Formula; Space group; Case; Theory; Remark; Result; observed
silver aluminum sulfide(010) slab; Pna2_1, No. 33; 15.7 Å film; HSE06; -; valence band maximum below the vacuum level 6.82 eV; -
CaPt2AuO6; C2/m; C substituting for O (3-fold site), 1 in 18; r2SCAN; -; near-Fermi-level density of states (DOS, window half-width ≈ 0.4 eV) 0.275 states/eV per atom; -
ZnFe3C; Pm-3m, No. 221; -; AM05; -; "near-Fermi-level density of states (DOS, window half-width ≈ 0.4 eV) 0.958 states/eV per atom; spin polarisation near the Fermi level -50.49 %; maximum site-projected spin moment 1.471 Bohr magnetons"; -
Y2Te3; Fddd; (001) surface, 12.9 Å film; r2SCAN; -; valence band maximum below the vacuum level 5.23 eV; -
GaIn3AsSb3; R3m, No. 160; -; r2SCAN; -; "cell parameter a 4.486 angstrom; c-axis lattice parameter 44.00 angstrom"; -
wolframite-type ScTaO4; P2/c; Pt substituting for Sc, 12.5% Pt; HSE06; -; "calculated widest band gap in the vicinity of the Fermi level 2.073 eV; calculated ε(lowest unoccupied) − ε(highest occupied) 2.073 eV; net spin magnetisation per cell 1 Bohr magnetons; maximum site-projected spin moment 0.591 Bohr magnetons"; -
GaAuAg2F6; C2/m, No. 12; Cu_i⁰ center, 30-atom cell, from the pure elements; r2SCAN; -; defect formation enthalpy ΔH_f 1.15 eV; -
Zn2CuY3Mg3(10-10) slab; P-62m, No. 189; 6.4 Å film; HSE06; doubtful: it includes the strain energy of another functional's geometry; γ_surf 1.25 J/m²; -
Cr2GaKO8; C2/m, No. 12; V_O⁰ center (site 1 of 3), 36-atom cell; r2SCAN; -; largest atomic shift in the host crystal 0.376 angstrom; -
Sn2TeSe6; C2/m, No. 12; -; HSE06+D3; -; average layer spacing d_avg 6.402 angstrom; -
MoLiS2; P-1, No. 2; N_S center (site 3 of 4), 1 in 24; DD-RSH-CAM; doubtful: the cells may be in different spin or electronic states, so their differences needn't come from the stated change; "calculated widest band gap in the vicinity of the Fermi level 1.585 eV; calculated ε(lowest unoccupied) − ε(highest occupied) 1.585 eV; maximum site-projected spin moment 1.272 Bohr magnetons"; -
thortveitite-type yttrium disilicate; -; Au_Si center, 1 in 6; LDA; -; "calculated widest band gap in the vicinity of the Fermi level 2.254 eV; calculated ε(lowest unoccupied) − ε(highest occupied) 0.257 eV"; -
VMo3Se4Te4; P3m1, No. 156; -; mBEEF; doubtful: it includes the strain energy of another functional's geometry; E_form -0.45 eV per atom; -
triiron silicide; Fm-3m, No. 225; Ni_Si center, 1 in 8; optPBE-vdW; -; "near-Fermi-level density of states (DOS, window half-width ≈ 0.4 eV) 0.988 states/eV per atom; spin polarisation near the Fermi level -8.06 %; net spin magnetisation per cell 43.5 Bohr magnetons; maximum site-projected spin moment 2.470 Bohr magnetons"; -
Ti2HfGeO8; Immm, No. 71; F_O center (next to 1 Hf and 2 Ti), 1 in 32; r2SCAN+D3(BJ)-ATM; doubtful: the moment doesn't fit the electron count, so bands are partly filled on this k-mesh; "net spin magnetisation per cell 0.817 Bohr magnetons; maximum site-projected spin moment 0.222 Bohr magnetons"; -
Ga2ZnMg5; P6_3/mmc, No. 194; Ca_Mg center (4-fold site), 1 in 30; r2SCAN; -; "cell parameter a 4.627 angstrom; c-axis lattice parameter 17.73 angstrom; average of the 4 shortest interatomic distances from the doping site 2.989 angstrom; relative change in volume per atom 1.457 %"; -
CuAcTeO6; P312, No. 149; V_O⁰ center, 27-atom cell; HSE06; doubtful: two programs disagree under PBEsol; "calculated ε(lowest unoccupied) − ε(highest occupied) 2.411 eV; net spin magnetisation per cell 4 Bohr magnetons; maximum site-projected spin moment 1.117 Bohr magnetons"; -
SnSc4Se3; Cmmm, No. 65; -; HSE06; -; cell volume per atom 21.5 A^3/atom; -
Mn5Ga6; Immm; (010) surface, 9.2 Å film; SevenNet-l3i5 (machine-learned potential); -; γ_surf 1.37 J/m²; -
Ag16Al15Sn; R3m; -; r2SCAN; -; "cell parameter a 5.909 angstrom; c-axis lattice parameter 53.38 angstrom"; -
GaScO3; C2/c, No. 15; P_O center (next to 1 Ga and 2 Sc), 1 in 24; PBEsol; -; "net spin magnetisation per cell 1 Bohr magnetons; maximum site-projected spin moment 0.352 Bohr magnetons"; -
B2 MnPd; Pm-3m; Si substituting for Pd, 1 in 16; PBEsol; -; "near-Fermi-level density of states (DOS, window half-width ≈ 0.4 eV) 0.648 states/eV per atom; net spin magnetisation per cell 0.000 Bohr magnetons; maximum site-projected spin moment 3.821 Bohr magnetons"; -
Al4Ga3AgCa2; C222, No. 21; Ge_Ga center (4-fold site), 1 in 9; HSE03; -; near-Fermi-level density of states (DOS, window half-width ≈ 0.4 eV) 0.234 states/eV per atom; -
Rh5Cu; P4/mmm; -; LDA; doubtful: it includes the strain energy of another functional's geometry; E_form 0.06 eV per atom; -
Pd3PtCa2Si4; P-4m2, No. 115; Pt_Si⁰ center (site 1 of 3), 40-atom cell; WC; -; near-Fermi-level density of states (DOS, window half-width ≈ 0.4 eV) 0.471 states/eV per atom; -
PrBa2SbO6; R-3, No. 148; Ba_Pr⁰ center, 40-atom cell; BEEF-vdW; -; "net spin magnetisation per cell 5.002 Bohr magnetons; maximum site-projected spin moment 1.627 Bohr magnetons"; -
GaFeMo; P-62m, No. 189; V_Fe⁰ center (next to 2 Fe, 6 Ga and 3 Mo), 27-atom cell, from the pure elements; PET-OMat-S (machine-learned potential); -; defect formation enthalpy ΔH_f 0.75 eV; -
IrBaGe(001) slab; P2_13, No. 198; 6.7 Å film; r2SCAN; -; calculated E_g 0.00 eV; -
Al3In2P5(100) slab; C2, No. 5; 13.3 Å film; PBEsol+D3(BJ); doubtful: it includes the strain energy of another functional's geometry; γ_surf 1.38 J/m²; -
MoNi5; P-62m; -; HSE06; -; calculated E_g 0.00 eV; -
PdLaMgSi2; I-4m2, No. 119; As_Si center, 1 in 10; r2SCAN+SOC; doubtful: it includes the strain energy of another functional's geometry; substitution energy E_sub -0.72 eV; -
hafnium oxide; C2/m, No. 12; -; LDA; -; calculated E_g 4.35 eV; HfO2 (amorphous): band gap 5.7 eV (electron energy loss spectroscopy)